First-principles data

r²SCAN + T-matrix and Boltzmann transport predicts that a P dopant on a Te site (P(Te)) in ZnTe [F4̄3m, #216] (charge state -1, free-carrier scattering neglected) (remark: this method missed its lab check on dopants that give free carriers; the defect's scattering is probably a little low) has a defect concentration nd that lowers κL by 10% at room temperature of 3.7e+19 cm⁻³ and a defect concentration nd that lowers κL by 50% at room temperature of 5.2e+20 cm⁻³.
HSE06 at r²SCAN's lattice gives a S dopant on a C site (S(C)) in 4H-SiC (polytype 4H, total charge Q = 0, local symmetry Cs) an average S–Si bond length over 3 bonds to the defect S of 2.168 Å.
RPBE//rev-vdW-DF2 gives Ru(hfac)2(CO)2 adsorbed on Ru(0001) precovered with 15.7 Zn per nm² (1.59 nm² cell, hfac: hexafluoroacetylacetonate) (remark: the same calculation in rev-vdW-DF2 missed its lab check on clean surfaces) a binding energy to the surface (negative if bound) of 0.26 eV.
DFT-r2SCAN predicts that an extra F atom in amorphous Ru72B28 (in one cell, at the highest saddle of the easiest endless path, with nearby atoms B 1.89, Ru 2.11, Ru 2.22, Ru 2.27, Ru 2.28 Å away, without zero-point energy) (remark: not checked against measurements; a most stable site has a host atom moved to another place, and a lower one may have been missed; for H in metallic glasses such barriers are mostly above the measured ones; a learned potential made the glass) has a diffusion barrier of 2.59 eV.
rev-vdW-DF2 gives SiH₂Cl₂* on Si-precovered Ni-terminated δ-Ni₂Si(100) (cell axes ordered b < a < c, 13.4 Si per nm²) (1.05 nm² of surface per periodic cell) an intra-adsorbate Cl–Si bond length of 2.06 Å and a maximum Si-H bond length within the adsorbate of 1.49 Å.
r²SCAN with a full core hole gives an O atom (neighbours Ga at 1.86 Å (which has 4 O), Zn at 1.93 Å (4 O), Zn at 1.95 Å (4 O)) in amorphous gallium zinc oxide with an atomic Ga:Zn ratio of 1:2 (defect-free quenched configuration #4, spectral broadening 1 eV, measured ZnO peak used as the energy calibration standard) (remark: such values missed their lab check; a learned potential made the glass) an E_onset (O K-edge, σ = 0.25 Mb) of 532.31 eV, a center of mass of the O K-edge XAS spectrum between 528 and 548 eV of 538.52 eV, a location of the 1st of 3 maxima in the O K-edge absorption cross-section of 534.0 eV, a hν at the 2nd of 3 O K-edge absorption maxima of 537.8 eV and an E_peak (O K-edge absorption, peak 3 of 3) of 543.2 eV.
ωB97X-D3(BJ) gives the reaction of Al(CH₃)₂(OH) with H₂O to form Al(CH₃)(OH)₂ and CH₄ in the gas phase a molar reaction entropy ΔrS at T = 298 K and p = 1 bar of -18.7 J/(mol K) and a zero-point energy difference (products minus reactants) of 4.9 kJ/mol.
DFT-PBEsol gives cation-codoped polar orthorhombic HfO₂ containing Sc (6.25% of cation sites) and V (6.25% of cation sites) (unstressed, one Hf₂₈Sc₂V₂O₆₄ SQS, +P to −P along the lowest unconstrained path located, 32 f.u. switched) (remark: not checked against measurements) an energy barrier to polarisation reversal, ΔEb of 28.2 meV per formula unit.
r²SCAN+rVV10 gives the reaction Cu(acnac)* + Cl* + Hacnac(g) → Cu(acnac)2* + HCl(g) (acnac = 4-iminopent-2-en-2-olate) at a top Cu atom (originally bonded to 4 Cl) on (001) surface of CuCl₂ (simulation cell with a 1.67 nm² cross-section parallel to the surface) (remark: not checked against measurements; a lower magnetic state may exist; a state is an ion pair, not a neutral adsorbed molecule; a state may be metastable; an electron also moves, which the equation doesn't show; its electronic state is in doubt) a ΔE_rxn for the ligand-uptake step of 0.01 eV.
rev-vdW-DF2 gives an ordered monolayer of the carboxylic acid C9H18O2 (R-COOH → RCOO* + ½ H2, R = octyl) on bare (0001) surface of θ-TaN ending in an Ta layer (coverage 5.38 molecules nm⁻², 2 per surface cell) (remark: a carboxylate has bent over, and binds through its carbon too) a tail gauche bond count of 0 per cell, an average number of bonds formed with the substrate of 3.5 per molecule, an average distance from the adsorbate's O to the surface Ta atoms it is bonded to of 2.03 Å and an average distance from the adsorbate's C to the surface Ta atoms it is bonded to of 2.45 Å.
r²SCAN+rVV10 gives the band of the Si-O stretch of OH bonded to Hf and Si (one mode per cell) at the reacting site before the step O-HfCl3* + H2S → O-HfCl2(SH)* + HCl (earlier: HfCl4 binds at O-H and loses Cl as HCl) on low-cristobalite SiO₂(101) (single-silanol coverage: 4.9 nm⁻²) (cell covering 1.6 square nanometres) (remark: not checked against measurements; less sure, as it couples to atoms that were held) an infrared intensity per cell for polarization perpendicular to the surface of 49 km/mol.
HISS gives V_O+H near the SiO₂/4H-SiC polar-face interfaces (5.0 Å deep in amorphous SiO₂ measured from interface 1, SiO₂ on the (0001) Si face of 4H-SiC) (remark: one site in one model; the passivant doesn't stay bonded at the defect; its depth differs with its charge; not checked against measurements) a binding energy Eb referenced to an isolated H atom, positive for a bound state, with the defect charge unchanged at +2 of 1.60 eV.
HSE06-D3(BJ)//r²SCAN+rVV10 predicts that the reaction Ga-N-H* + Ti(NMe2)4 → Ga-N-Ti(NMe2)3* + HNMe2 (next cycle's ligand exchange; following N-H* + GaMe3 → N-GaMe2* + CH4 and then N-GaMe2* + NH3 → N-GaMe(NH2)* + CH4 and then N-GaMe(NH2)* + NH3 → N-Ga(NH2)2* + CH4; the grafted Ga is bonded to one N and one NH2 of the surface) on β-Si₃N₄(0001) terminated with 6.0 NH₂ and 6.0 NH groups per nm² (calculated in a cell of 1.50 square nanometers) (remark: r2SCAN+rVV10 missed its lab check on barriers) has an Ea (from the adsorbed state) of 0.85 eV, an energy of the activated complex with the isolated reactants taken as zero of -0.04 eV, a ΔE‡_rev (adsorbed products → TS) of 0.59 eV and an effective barrier with desorption included (largest climb from any state to a later one along the reaction path) of 0.85 eV.
DFT-PBEsol predicts that Rh at the coincidence interface of Cu(111) with β-Si3N4(0001) (one solute atom per 0.50 nm², matched at 9:1 surface cells, rotated by 0°, Si3N4 strained by -0.3% and -0.3%) (remark: the same calculation in r2SCAN missed its lab check; an idealized interface, with no sites tried inside the Si3N4; the conductor would break within itself first; the fracture surfaces are metastable) has a solute-induced change in the work of separation per solute atom in the Rice-Wang model, solute on the Cu side after fracture (negative = embrittling) of 0.38 eV.
r²SCAN + Landauer transport gives Mg solute at the Al Σ5(210)[001] STGB (fcc) (substitutional at Al site, 1.12 solute atoms/nm²) (remark: this method missed its lab check on pure metals' clean boundaries; may not be converged) a solute-induced increase in specific grain boundary resistance of 0.044 fΩ m², a specific resistance (resistance × area) of 0.481 fΩ m², a ⟨R⟩, average electron reflection probability of 40.4 % and an area-normalised Landauer conductance, G/A of 0.8412 ×10¹⁵ S/m².
transition-state theory on r²SCAN+rVV10 predicts that one Br atom on free-standing pristine monolayer 1H-WS2 (remark: not checked against measurements; bonds of the sheet break open; new bonds form within the sheet; the atom probably desorbs more easily than it passes; rough, by a factor of ten or more; no tunnelling) has a log10 k (k in s⁻¹) for crossing the sheet's penetration barrier at 25 °C, starting from the landing site of -155.4, a base-10 logarithm of the rate prefactor in s⁻¹ for passing through the sheet from the landing position, T = 25 °C of 10.9, a log10 k (k in s⁻¹) for crossing the sheet's penetration barrier at 400 °C, starting from the landing site of -62.7 and a base-10 logarithm of the rate prefactor in s⁻¹ for passing through the sheet from the landing position, T = 400 °C of 11.0.